Computed values

Formula; Symmetry; Functional; Bulk modulus B0 [GPa]
Nb3AsP2; Fdd2; PBEsol; 194